r2SCAN+rVV10 run on Sr4GeTe2 in I-42d finished: bulk modulus K = 34 GPa
r2SCAN meta-GGA run on CoPd2CuGe2 in Pmn21 finished: bulk modulus K = 167 GPa